First-principles data

Crystal	Space group	Method	Result
BaCaMgGa	F$\bar{4}$3m, cubic	DFT-r2SCAN	ε′(633 nm) -5.9; absorptive part ε$_2$ of the complex permittivity for 633 nm light 18
Ca$_3$Y$_2$ScTe$_6$	C2/m, monoclinic	r2SCAN+rVV10	perceptual lightness L* 44; a* 0.00; b* value -16; chroma (C*$_{ab}$) 16
CoAsS	Pca21	DFT-r2SCAN	avg. Bader vol. (Co) 10.2 Å³; avg. Bader vol. (As) 16.2 Å³; avg. Bader vol. (S) 16.6 Å³
BaZnSbF$_7$	P2$_1$/c, monoclinic	DFT-r2SCAN	energy spacing of the two uppermost valence bands 0.00 eV
VWP$_4$	Cm, monoclinic	DFT-r2SCAN	B$_0$ 170 GPa
Tl4SeCl2	I-42d	r2SCAN+rVV10	mean Bader effective charge Q$_B$ of Tl 0.60 e; mean Bader effective charge Q$_B$ of Se -0.94 e; mean Bader effective charge Q$_B$ of Cl -0.73 e
C12H9Cl2NO4	P-1	r2SCAN+rVV10	electron occupation of the 2p subshell per carbon atom 2.5; normalized first moment of the occupied C 2p projected density of states about the VBM -5.72 eV; electron occupation of the 1s subshell per hydrogen atom 0.6; normalized first moment of the occupied H 1s projected density of states about the VBM -6.36 eV; electron occupation of the 2p subshell per oxygen atom 4.6; normalized first moment of the occupied O 2p projected density of states about the VBM -4.34 eV
Fe5Si	P-3m1	DFT-r2SCAN	PDOS(E$_F$) of iron 3d orbitals per eV per atom of Fe 0.64; PDOS(E$_F$) of silicon 3p orbitals per eV per atom of Si 0.21
Sr$_2$Pt$_7$In$_{12}$	P$\bar{6}$, hexagonal	DFT-r2SCAN	electron occupation of the 5d subshell per platinum atom 9.1; occupied Pt 5d band centre relative to E$_F$ -3.38 eV; electron occupation of the 5s subshell per indium atom 1.1; occupied In 5s band centre relative to E$_F$ -5.92 eV; electron occupation of the 5p subshell per indium atom 2.1; occupied In 5p band centre relative to E$_F$ -3.67 eV
Fe$_4$Ni$_3$	I4/mmm, tetragonal	DFT-r2SCAN	intraband plasma frequency 6.26 eV; √⟨v_F²⟩ 4.36 ×10⁵ m/s; bulk resistivity × electron mean free path 8.43 ×10⁻¹⁶ Ω m²; min. plasma freq. 6.05 eV; ħω_p (max) 6.36 eV; resistivity scaling figure of merit ρλ for the best axis 7.38 ×10⁻¹⁶ Ω m²
K$_2$Pd$_3$Tl	R$\bar{3}$m, rhombohedral	DFT-r2SCAN	width of the hyperbolic region 0.00 eV; average interband ε₂ between 800 and 2500 nm 13
O1-lithium titanium disulfide	-	DFT-r2SCAN	intraband plasma frequency 2.31 eV; √⟨v_F²⟩ 3.27 ×10⁵ m/s; bulk resistivity × electron mean free path 31.6 ×10⁻¹⁶ Ω m²; min. plasma freq. 1.15 eV; ħω_p (max) 2.71 eV; resistivity scaling figure of merit ρλ for the best axis 23.2 ×10⁻¹⁶ Ω m²
Mn5Al2B2	Cmce	DFT-r2SCAN	absolute value of eQV_zz/h at the boron nucleus 0.155 MHz; highest-frequency B NQR line 0.078 MHz
SrLaIrO6	P-31c	DFT-r2SCAN	average volume per atom 15.5 Å^3/atom
Tl$_2$InCrCl$_6$	R$\bar{3}$, rhombohedral	r2SCAN+U+rVV10	formation energy from the elements -1.22 eV/atom
V$_9$Mo	C2/m, monoclinic	DFT-r2SCAN	PDOS(E$_F$) of vanadium 3d orbitals per eV per atom of V 1.17; PDOS(E$_F$) of molybdenum 4d orbitals per eV per atom of Mo 0.46